ordered AlSb0.5As0.5 (No. 115), aluminum-site carbon, ordered phase of the alloy by HSE06 → r_min(C–As), charge state q = +1 2.13 Å, C off-site displacement, q = +1 0.03 Å, r_min(C–As), charge state q = 0 2.19 Å, C off-site displacement, q = 0 0.03 Å, r_min(C–As), charge state q = -1 2.28 Å, C off-site displacement, q = -1 0.02 Å